GaAlZn$_{8}$Ti$_{10}$ in No. 139
functional: HSE06
cell volume per atom: 15 A^3/atom

AgAl2Se4 in P-42m, on the lattice of AgAl2Te4
functional: r2SCAN
average nearest-neighbor distance: 2.536 angstrom
average Se-site bond length (3 nearest neighbors): 2.600 angstrom